Simulation summary

With DFT-PBEsol, we obtain for tetragonal intermetallic Ti<sub>5</sub>Co<sub>4</sub>Ag [P4/mmm] (+1% axial strain in the [110] direction) (remark: doubtful) a mean density of states in a window of roughly ±0.2 eV centred on E<sub>F</sub> of 1.197 states/eV per atom, a largest local spin magnetic moment μ<sub>spin</sub> of 0.604 μ_B and a strain energy per atom of 0.519 meV per atom.
Calculations on monoclinic zirconium molybdenum tin selenide (ZrMo<sub>2</sub>SnSe<sub>8</sub>) [P2/m] with v2-sregTM yield a mean density of states in a window of roughly ±0.4 eV centred on E<sub>F</sub> of 0.450 states/eV per atom.
With PET-OMat-S (machine-learned potential), we obtain for tetragonal intermetallic Fe<sub>7</sub>Ir<sub>3</sub>PdNi<sub>3</sub> [P4mm] (remark: without LO-TO splitting) a highest-frequency Γ mode without LO–TO splitting of 289 cm⁻¹.
With PET-OMat-S (machine-learned potential), we obtain for Ti5In2 [C2/m] a V/N of 18.4 A^3/atom.
Calculations on tetragonal intermetallic Co<sub>4</sub>Cu<sub>3</sub> [I4/mmm] with PET-OMat-S (machine-learned potential) yield a ΔE<sub>f</sub> of 0.09 eV atom⁻¹.
With DFT-PBEsol, we obtain for rhombohedral CuTiNS [R-3m] (fixed CuHfNS cell) a mean density of states in a window of roughly ±0.2 eV centred on E<sub>F</sub> of 0.293 states/eV per atom.
With GAM, we obtain for tetragonal ThCuPO [P4/nmm] (-1% (110) biaxial strain) a V/N of 15.4 A^3/atom.
With rVV10, we obtain for C18H12N2O2 [P-1] a directionally averaged hole effective mass (harmonic mean) of 2.987 m_0.
Calculations on Ta2ReS2Se4 [P3m1, trigonal] with MS0 yield a mean density of states in a window of roughly ±0.2 eV centred on E<sub>F</sub> of 0.694 states/eV per atom.
With MACE-MPA-0 (machine-learned potential), we obtain for cubic copper rhodium telluride (CuRh<sub>2</sub>Te<sub>4</sub>) [Fd-3m] an arithmetic mean of the Voigt and Reuss shear moduli of 21.92 GPa, a Young's modulus (Voigt–Reuss–Hill average) of 60.19 GPa, an elastic constant C<sub>11</sub> of 110.4 GPa, an elastic constant C<sub>12</sub> of 63.05 GPa, an elastic constant C<sub>44</sub> of 20.83 GPa and a Poisson's ratio (Voigt–Reuss–Hill average) of 0.373.
Calculations on ThSi2-type YSi<sub>2</sub> with DFT (LDA) yield a mean density of states in a window of roughly ±0.4 eV centred on E<sub>F</sub> of 0.427 states/eV per atom.
With HSE12s, we obtain for La2Ru3CoGa4 [P-4m2] a mean density of states in a window of roughly ±0.2 eV centred on E<sub>F</sub> of 0.390 states/eV per atom.